Computed values

Formula, Space group, System, Method, Remark, Result
orthorhombic In₂B₂As₃Sb, "Fmm2, orthorhombic", at 2 GPa, GGA-PBEsol, doubtful: it relaxed to a cell whose proportions differ from the given one's by over 8%, electronic DOS in a window of about ±0.2 eV centered on the Fermi energy 0.351 states/eV per atom
cubic BiCu₃Te₄, "P-43m, cubic", -, r²SCAN, -, electronic DOS in a window of about ±0.2 eV centered on the Fermi energy 0.564 states/eV per atom
epsilon-titanium(II) oxide, -, "under biaxial strain of +1.5% in the (0001) plane, other dimensions fixed", LDA, "doubtful: the average over energy may be far from the value at the Fermi level itself, and can even change the other way", electronic DOS in a window of about ±0.2 eV centered on the Fermi energy 0.175 states/eV per atom
AuCuSe, Cmcm, on the lattice of AuCuS, SOGGA11, doubtful: it relaxed to a cell whose proportions differ from the given one's by over 8%, electronic DOS in a window of about ±0.2 eV centered on the Fermi energy 0.055 states/eV per atom
rhombohedral NbTi₃C₂N₂, "R-3m, rhombohedral", -, N12, -, electronic DOS in a window of about ±0.2 eV centered on the Fermi energy 0.369 states/eV per atom
cubic Rh₇Ti, "Fm-3m, cubic", (110) in-plane biaxial strain of -1%, r²SCAN, "doubtful: the k-mesh, or the interpolation on it, may be too coarse", electronic DOS in a window of about ±0.2 eV centered on the Fermi energy 0.821 states/eV per atom
tetragonal PtFe₇, "I4/mmm, tetragonal", -, HSE12s, -, electronic DOS in a window of about ±0.2 eV centered on the Fermi energy 0.327 states/eV per atom; spin polarization around the Fermi energy -30.38 %; largest local magnetic moment (spin contribution) 3.366 μ_B
rhombohedral ZrPbPI, "R3m, rhombohedral", -, MS0, -, electronic DOS in a window of about ±0.2 eV centered on the Fermi energy 0.570 states/eV per atom; average band velocity magnitude at EF 2.464 10⁵ m/s
orthorhombic Zn₄AuAgZr₂, "Amm2, orthorhombic", -, SOGGA, -, electronic DOS in a window of about ±0.2 eV centered on the Fermi energy 0.467 states/eV per atom
CdSnSSe, Pmm2, at 2 GPa, r²SCAN, -, electronic DOS in a window of about ±0.2 eV centered on the Fermi energy 0.200 states/eV per atom
cubic Tl₆Zr, "Fm-3m, cubic", -, WC, doubtful, electronic DOS in a window of about ±0.2 eV centered on the Fermi energy 0.497 states/eV per atom
Mn4Fe2GeSi, P-4m2, -3.6% biaxial strain in the (001) plane, PBEsol+SOC, doubtful, electronic DOS in a window of about ±0.2 eV centered on the Fermi energy 0.516 states/eV per atom; largest local magnetic moment (spin contribution) 2.290 μ_B; maximum absolute m_orb over all atomic sites 0.007 μ_B